DFT results

r²SCAN+rVV10 predicts that cubic barium telluride (100) on an orthorhombic red lead (100) substrate has a W_sep of 0.586 J/m2, a minimum distance across the interface d_min of 2.65 Å and a potential step due to the interface dipole of -0.566 eV. r²SCAN+rVV10 gives body-centered tetragonal indium(101) on a cubic ruthenium aluminide (110) substrate, fit 3 a W_sep of 2.65 J/m2, a minimum distance across the interface d_min of 2.70 Å and a Φ(In) − Φ(RuAl) of -0.920 eV. r²SCAN+rVV10 predicts that Fm-3m ThN(100) on Fm-3m BaS(100) (remark: this method failed a lab check: work of separation) has a W_sep of 0.739 J/m2. r²SCAN+rVV10 predicts that ferroelectric orthorhombic hafnium oxide (100) on a monoclinic tantalum oxynitride (100) substrate has a W_sep of 3.25 J/m2, a minimum distance across the interface d_min of 2.02 Å and a potential step due to the interface dipole of -0.381 eV. r²SCAN+rVV10 gives hexagonal magnesium diboride (0001) on a triclinic HZO(001) [baddeleyite (001)] substrate (remark: this method failed a lab check: work of separation) a W_sep of 1.88 J/m2. r²SCAN+rVV10 predicts that CsCl-type PrHg(110) on a cubic cadmium selenide (110) substrate (remark: this method failed a lab check: work of separation) has a W_sep of 1.45 J/m2. r²SCAN+rVV10 gives orthorhombic magnesium germanium nitride (010) on a kesterite CZTS(100) substrate a W_sep of 1.14 J/m2, a minimum distance across the interface d_min of 1.70 Å and a potential step due to the interface dipole of -0.859 eV. r²SCAN+rVV10 predicts that tetragonal Rb2CaH4(001) on a hexagonal molybdenum disulfide (0001) substrate has a W_sep of 0.247 J/m2, a minimum distance across the interface d_min of 3.27 Å and a potential step due to the interface dipole of -0.856 eV. r²SCAN+rVV10 predicts that Fd-3m Ge(100) on I41/amd In2S3(001) has a W_sep of 0.711 J/m2, a minimum distance across the interface d_min of 2.31 Å and a potential step due to the interface dipole of -0.249 eV. r²SCAN+rVV10 predicts that hexagonal Ti3Se4(10-10) on a tantalum nitride (10-10) [P-6m2] substrate has a W_sep of 1.58 J/m2, a minimum distance across the interface d_min of 1.92 Å and a Φ(Ti3Se4) − Φ(TaN) of -1.81 eV. r²SCAN+rVV10 gives rhodium(001) in contact with molybdite-type molybdenum trioxide (100) (remark: this method failed a lab check: a work of adhesion's change between two substrates) a W_sep of 1.20 J/m2, a W_ad (capped at 2γ_metal) of 1.20 J/m2 and a contact angle (CA) of 128 deg. r²SCAN+rVV10 predicts that tetragonal barium trisulfide (100) on a tetragonal lanthanum oxychloride (001) substrate has a W_sep of 0.455 J/m2, a minimum distance across the interface d_min of 2.95 Å and a potential step due to the interface dipole of -0.199 eV. r²SCAN+rVV10 predicts that cubic ScPdSb(110) on a rhombohedral lanthanum aluminate (10-14) substrate has a W_sep of 1.03 J/m2, a minimum distance across the interface d_min of 2.01 Å and a potential step due to the interface dipole of 0.784 eV. r²SCAN+rVV10 gives P21/c MoO2(010) on Fd-3m LaRu2(111) a W_sep of 2.49 J/m2, a minimum distance across the interface d_min of 2.11 Å and a Φ(MoO2) − Φ(LaRu2) of 3.39 eV. r²SCAN+rVV10 gives monoclinic tantalum trisulfide (10-1) on a fcc aluminum(100) substrate a W_sep of 0.648 J/m2, a minimum distance across the interface d_min of 2.24 Å and a Φ(TaS3) − Φ(Al) of 0.566 eV. r²SCAN+rVV10 predicts that bcc lithium(110) on a hexagonal hafnium diboride (11-20) substrate, fit 4 has a W_sep of 2.80 J/m2, a minimum distance across the interface d_min of 2.24 Å and a Φ(Li) − Φ(HfB2) of -1.16 eV. r²SCAN+rVV10 predicts that trigonal tantalum hemicarbide (0001) on an α-Ga(111) substrate has a W_sep of 3.70 J/m2, a minimum distance across the interface d_min of 2.55 Å and a Φ(Ta2C) − Φ(Ga) of 0.623 eV. r²SCAN+rVV10 predicts that rhombohedral MgAl2Se4(0001) on a scheelite-type CaZnF4(112) substrate has a W_sep of 0.323 J/m2, a minimum distance across the interface d_min of 3.02 Å and a potential step due to the interface dipole of -0.0302 eV. r²SCAN+rVV10 gives cubic vanadium dihydride (111) on a tetragonal Ti3Ge(110) substrate a W_sep of 2.76 J/m2, a minimum distance across the interface d_min of 1.87 Å and a Φ(VH2) − Φ(Ti3Ge) of 0.812 eV. r²SCAN+rVV10 predicts that R3m InSe(0001) on F-43m BeSe(110) has a W_sep of 0.220 J/m2, a minimum distance across the interface d_min of 3.65 Å and a potential step due to the interface dipole of 0.0106 eV. r²SCAN+rVV10 gives Fm-3m Ag(100) on Pnma Mg2SiO4(101), fit 2 (remark: this method failed a lab check: work of separation) a W_sep of 0.982 J/m2. r²SCAN+rVV10 predicts that rhombohedral ZnPdF6(0001) on a trigonal tin diselenide (0001) substrate has a W_sep of 0.320 J/m2, a minimum distance across the interface d_min of 2.97 Å and a potential step due to the interface dipole of 1.94 eV. r²SCAN+rVV10 predicts that I4/mmm Ba2ZrO4(001) on P42/mnm SnO2(100), fit 2 has a W_sep of 0.492 J/m2, a minimum distance across the interface d_min of 2.71 Å and a potential step due to the interface dipole of -1.86 eV. r²SCAN+rVV10 predicts that tetragonal barium tritelluride (100) on a rhombohedral RbPrSe2(10-11) substrate, fit 2 has a W_sep of 0.661 J/m2, a minimum distance across the interface d_min of 3.25 Å and a potential step due to the interface dipole of 1.49 eV. r²SCAN+rVV10 gives trigonal CaMg2As2(0001) on a tetragonal copper gallium sulfide (110) substrate a W_sep of 0.853 J/m2, a minimum distance across the interface d_min of 2.37 Å and a potential step due to the interface dipole of -1.70 eV. r²SCAN+rVV10 predicts that P63/mmc BaNiO3(10-10) on P-3m1 SrMg2Sb2(10-11), fit 2 has a W_sep of 1.04 J/m2, a minimum distance across the interface d_min of 2.04 Å and a potential step due to the interface dipole of -1.30 eV. r²SCAN+rVV10 predicts that cubic titanium nitride (100) on a monoclinic Cu2SiSe3(010) substrate (remark: this method failed a lab check: work of separation) has a W_sep of 0.879 J/m2. r²SCAN+rVV10 gives perovskite SrBiO3(10-1) on a tetragonal InGaAs2(112) [zincblende (110)] substrate, fit 4 a W_sep of 1.63 J/m2, a minimum distance across the interface d_min of 1.81 Å and a potential step due to the interface dipole of -0.384 eV. r²SCAN+rVV10 predicts that cubic SrMg(111) on a trigonal titanium disulfide (0001) substrate (remark: this method failed a lab check: work of separation) has a W_sep of 2.04 J/m2. r²SCAN+rVV10 gives tetragonal yttrium disilicide (001) on a tetragonal zirconia(001) substrate (remark: this method failed a lab check: work of separation) a W_sep of 0.849 J/m2. r²SCAN+rVV10 predicts that cubic indium oxide (100) on an orthorhombic CsCuO(100) substrate has a W_sep of 1.14 J/m2, a minimum distance across the interface d_min of 2.12 Å and a potential step due to the interface dipole of 2.22 eV. r²SCAN+rVV10 predicts that rhombohedral RbNdS2(0001) on a hexagonal tungsten diselenide (0001) substrate has a W_sep of 0.192 J/m2, a minimum distance across the interface d_min of 3.46 Å and a potential step due to the interface dipole of -1.51 eV.